When Co3Pt2Ni [P3m1] is calculated with SevenNet-l3i5 (machine-learned potential), the E_form is -0.01 eV/atom. When ordered Mg0.5Cd0.5Cl [C2/m] is calculated with rVV10, the E_form is -1.45 eV/atom. When Pb3CdTe4 [R-3m] is calculated with PET-OMAD-S (machine-learned potential), the E_form is -0.34 eV/atom. We ran GGA-PBEsol on Sc4Ir2Zn [R-3m] and found that its E_form is -0.72 eV/atom. When MgCd3O4 [Cmmm] (Immm order) is calculated with N12, the E_form is -1.34 eV/atom. We ran r²SCAN on Mg4LaGe3 [P4/mmm] and found that its E_form is -0.49 eV/atom. We ran MACE-MPA-0 (machine-learned potential) on Cs2SnCl4I2 [I4/mmm] and found that its E_form is -1.46 eV/atom. We ran GGA-PBEsol on HfZr4Ag [P4/mmm] and found that its E_form is -0.04 eV/atom. When Lu6Te2S [C2/m] is calculated with vdW-DF-C09 (remark: doubtful: it includes the strain energy of another functional's geometry), the E_form is -0.84 eV/atom. We ran r²SCAN on Nb5CoRu5Pt [Imm2] and found that its E_form is -0.27 eV/atom. When InGaMgSe4 [R3m] is calculated with HSE, the E_form is -0.79 eV/atom. When TiNi5 [F-43m] is calculated with r²SCAN, the E_form is -0.20 eV/atom. When ordered Mo0.5W0.5Te2 [P-6m2] is calculated with rev-vdW-DF2, the E_form is -0.15 eV/atom. When BaSrGa2F10 [Imm2] is calculated with GGA-PBEsol, the E_form is -3.06 eV/atom. When Rb3NaAu2Sb2 [Pm] is calculated with SevenNet-0 (machine-learned potential) (remark: doubtful: it relaxed to a cell whose proportions differ from the given one's by over 8%), the E_form is -0.50 eV/atom. We ran r²SCAN on Cs2RhCl2Br4 [I4/mmm] and found that its E_form is -1.37 eV/atom. We ran r²SCAN+D3(BJ) on InSbS [C2/m] and found that its E_form is -0.46 eV/atom. When Pb3Zn3SeTe5 [P3m1] is calculated with GGA-PBEsol, the E_form is -0.26 eV/atom. We ran LDA on C14H10P2 [P21/c] (remark: doubtful: it includes the strain energy of another functional's geometry) and found that its E_form is 0.07 eV/atom. When OsAsP [P2/m] is calculated with WC (remark: doubtful: it includes the strain energy of another functional's geometry), the E_form is -0.36 eV/atom. When Ba2LuWO6 [P4/mmm] is calculated with GGA-PBEsol, the E_form is -2.89 eV/atom. We ran rev-vdW-DF2 on TaWNb2Si4P4 [I4mm] (remark: doubtful: it includes the strain energy of another functional's geometry) and found that its E_form is -0.56 eV/atom. When La2Cu3Sn6 [I4mm] is calculated with GGA-PBEsol, the E_form is -0.45 eV/atom. When Ge5Te6 [R-3m] is calculated with optB88-vdW (remark: doubtful: it includes the strain energy of another functional's geometry), the E_form is -0.09 eV/atom.